| Crystal | System | Theory | Remark | Result |
|---|---|---|---|---|
| bare Cu(111) | aniline adsorbed, 0.88 nm² cell | transition-state theory on rev-vdW-DF2//r²SCAN+rVV10 | this method missed its lab check on desorption | Arrhenius E_des for intact molecular desorption at 250 °C 0.76 eV; log10 of the molecular desorption rate constant in s⁻¹ at 150 °C 8.1; log10 of the molecular desorption rate constant in s⁻¹ at 250 °C 9.8; log10 of the molecular desorption rate constant in s⁻¹ at 350 °C 11.0; log10 of the molecular desorption rate constant in s⁻¹ at 450 °C 11.8 |
| methylated amorphous SiO2 (a model of SiOCH), with 2.8 Si-CH3 and 1.4 OH per nm² | aniline adsorbed, 1.45 nm² cell | transition-state theory on rev-vdW-DF2//r²SCAN+rVV10 | not checked against measurements; one patch of a glass that a learned potential made; the slab may have a lower form | Arrhenius E_des for intact molecular desorption at 250 °C 0.80 eV; log10 of the molecular desorption rate constant in s⁻¹ at 150 °C 8.1; log10 of the molecular desorption rate constant in s⁻¹ at 250 °C 9.9; log10 of the molecular desorption rate constant in s⁻¹ at 350 °C 11.1; log10 of the molecular desorption rate constant in s⁻¹ at 450 °C 12.0 |
| amorphous HfO2 with 6.7 OH per nm² | H2 adsorbed on a full inhibitor layer of acetic acid (bound by AcOH + OH* → C2H3O2* + H2O; 6.7 per nm²), 1.19 nm² cell | transition-state theory on HSE06-D3(BJ)//r²SCAN+rVV10 | r2SCAN+rVV10 missed its lab check on layers' densities and losses; one patch of a glass that a learned potential made | Arrhenius E_des for intact molecular desorption at 250 °C 0.01 eV; log10 of the molecular desorption rate constant in s⁻¹ at 150 °C 12.3; log10 of the molecular desorption rate constant in s⁻¹ at 250 °C 12.4; log10 of the molecular desorption rate constant in s⁻¹ at 350 °C 12.4; log10 of the molecular desorption rate constant in s⁻¹ at 450 °C 12.4 |
| bare tungsten(110) | tricarbonyl(trimethylenemethane)ruthenium adsorbed on a full inhibitor layer of pyridine (bound by pyridine → C5H4N* + ½ H2; 4.7 per nm²), less one molecule per cell,, 1.48 nm² surface unit cell | transition-state theory on r²SCAN+rVV10 | not checked against measurements; with estimated vibrations | Arrhenius E_des for intact molecular desorption at 250 °C 0.73 eV; log10 of the pre-exponential factor for molecular desorption in s⁻¹ at 250 °C 17.6; log10 of the molecular desorption rate constant in s⁻¹ at 150 °C 8.8; log10 of the molecular desorption rate constant in s⁻¹ at 250 °C 10.5; log10 of the molecular desorption rate constant in s⁻¹ at 350 °C 11.6 |
| amorphous Al₂O₃ surface with an OH density of 7.2 nm⁻² | MoCl5 adsorbed on a full inhibitor layer of pyrrole (bound by pyrrole + OH* → C4H4N* + H2O; 2.7 per nm²), less one molecule per cell,, 1.11 nm² surface unit cell | transition-state theory on optB88-vdW//r²SCAN+rVV10 | not checked against measurements; one patch of a glass that a learned potential made; the slab has a lower form; with estimated vibrations | Arrhenius E_des for intact molecular desorption at 400 °C 1.76 eV; log10 of the molecular desorption rate constant in s⁻¹ at 250 °C 0.7; log10 of the molecular desorption rate constant in s⁻¹ at 400 °C 4.5; log10 of the molecular desorption rate constant in s⁻¹ at 550 °C 6.9 |
| bare ruthenium(0001) | MoCl5 adsorbed on a full inhibitor layer of pyridine (bound by pyridine → pyridine*; 2.5 per nm²), less one molecule per cell,, 1.57 nm² surface unit cell | transition-state theory on r²SCAN+rVV10 | not checked against measurements; with estimated vibrations | Arrhenius E_des for intact molecular desorption at 400 °C 5.91 eV; log10 of the pre-exponential factor for molecular desorption in s⁻¹ at 400 °C 18.6; log10 of the molecular desorption rate constant in s⁻¹ at 250 °C -38.3; log10 of the molecular desorption rate constant in s⁻¹ at 400 °C -25.6; log10 of the molecular desorption rate constant in s⁻¹ at 550 °C -17.6 |
| clean TiN(100) | bis(ethylcyclopentadienyl)ruthenium adsorbed on a full inhibitor layer of benzenethiol (bound by PhSH → C6H5S* + ½ H2; 2.8 per nm²), 1.78 nm² surface unit cell | transition-state theory on optB88-vdW//r²SCAN+rVV10 | not checked against measurements; with estimated vibrations | Arrhenius E_des for intact molecular desorption at 250 °C 0.88 eV; log10 of the molecular desorption rate constant in s⁻¹ at 150 °C 7.7; log10 of the molecular desorption rate constant in s⁻¹ at 250 °C 9.7; log10 of the molecular desorption rate constant in s⁻¹ at 350 °C 11.1 |
| amorphous Si₃N₄ surface with 4.3 NH₂ nm⁻² and 4.3 NH nm⁻² | MoCl5 adsorbed on a full inhibitor layer of 2,2,6,6-tetramethyl-3,5-heptanedione (enol) (bound by Hthd + NH2* → C11H19O2* + NH3; 1.7 per nm²), 1.16 nm² surface unit cell | transition-state theory on r²SCAN+rVV10 | not checked against measurements; its electronic state is in doubt; one patch of a glass that a learned potential made; the slab has a lower form; with estimated vibrations | Arrhenius E_des for intact molecular desorption at 400 °C 0.63 eV; log10 of the pre-exponential factor for molecular desorption in s⁻¹ at 400 °C 16.4; log10 of the molecular desorption rate constant in s⁻¹ at 250 °C 10.3; log10 of the molecular desorption rate constant in s⁻¹ at 400 °C 11.7; log10 of the molecular desorption rate constant in s⁻¹ at 550 °C 12.5 |